With TASK, we obtain for cubic CsPN2 (space group No. 227) an electron band mass of 0.39 m_e.